Q: What does r2SCAN+rVV10 give for Zr₃TiCo₄Ge₄ (space group Cm)?
A: The ΔH_f is -0.59 eV/atom.

Q: What does r²SCAN give for NaBaSrO₆At (space group F4̄3m)?
A: The ΔH_f is -1.91 eV/atom.

Q: What does N12 give for Hf₂ZrN (space group Cmmm) (remark: doubtful: it includes the strain energy of another functional's geometry)?
A: The ΔH_f is -0.94 eV/atom.

Q: What does GGA-PBEsol give for La5TlSe3S (space group Cm)?
A: The ΔH_f is -1.71 eV/atom.

Task: estimate the MACE-MPA-0+D3(BJ) (machine-learned potential) result for Cs₂ScCoBr₆ (space group P3̄m1).
Answer: ΔH_f -1.70 eV/atom

Task: estimate the GGA-PBEsol result for YSc₂In₃N₆ (space group Cm).
Answer: ΔH_f -0.89 eV/atom

Q: What does HSE give for Sc₂Zn₃Ge (space group Fmmm)?
A: The ΔH_f is -0.50 eV/atom.

Task: estimate the r2SCAN+D3(BJ)+SOC result for Ca₃Mg₂In₃ (space group Immm) (remark: doubtful: it includes the strain energy of another functional's geometry).
Answer: ΔH_f -0.41 eV/atom